## In2Cu2MgS5 [Cm, no. 8], (010)-oriented surface, 5.9 Å film
PBEsol results
surface energy σ: 0.63 J m-2

## Au6AgIn3 [P21/m], (100) surface, 8.2 Å film
MS0 results
remark: doubtful: it includes the strain energy of another functional's geometry
surface energy σ: 0.59 J m-2

## Co4HfGe6 [I-42m, no. 121], (001)-oriented surface, 12.8 Å film
HISS results
remark: doubtful: it includes the strain energy of another functional's geometry
surface energy σ: 1.58 J m-2

## Al4RhIr3 [I4/mmm, no. 139], (100)-oriented surface, 6.3 Å film
r2SCAN results
surface energy σ: 2.15 J m-2

## AlPdRhZr [I-4m2, no. 119], (100)-oriented surface, 8.3 Å film
PET-OMat-S (machine-learned potential) results
surface energy σ: 1.52 J m-2

## CaScBi2 [R-3m], (11-20) surface, 12.7 Å film
SevenNet-l3i5 (machine-learned potential) results
surface energy σ: 0.64 J m-2

## magnesium acetylide [P42/mnm, no. 136], (110)-oriented surface, 5.5 Å film
HSE06 results
surface energy σ: 0.74 J m-2

## Ga2Pt2Ca [P4/nmm, no. 129], (100)-oriented surface, 4.1 Å film
PBEsol results
surface energy σ: 1.11 J m-2